Computed values

According to r²SCAN+rVV10, potassium trichlorocuprate(I) (space group No. 62) has a rms displacement along one axis at 0 K (K) of 0.064 Å, a rms displacement along one axis at 0 K (Cu) of 0.060 Å and a rms displacement along one axis at 0 K (Cl) of 0.062 Å.